DFT results

r2SCAN predicts that CaMg6Ga2 (P4/mmm) has an average Ca Bader charge of 1.40 e, an average Mg Bader charge of 0.55 e and an average Ga Bader charge of -2.36 e. r²SCAN+rVV10 predicts that C4H5N3S (P-1) has an elastic constant C44 of 1.1 GPa, an elastic constant C55 of 5.2 GPa, an elastic constant C66 of 11.8 GPa, an elastic constant C14 of 1.5 GPa, an elastic constant C15 of 1.7 GPa and an elastic constant C16 of -0.4 GPa. r²SCAN+rVV10 predicts that ZnIrCl6 (C2) has a magnetization of 0.065 T and a Fermi-level spin polarization of -98 %. r2SCAN predicts that TiFeNiPt (Pmmm) has a bulk resistivity times mean free path along the axis where the product is largest of 18.5 ×10⁻¹⁶ Ω m² and a spin polarization of the current of -46 %.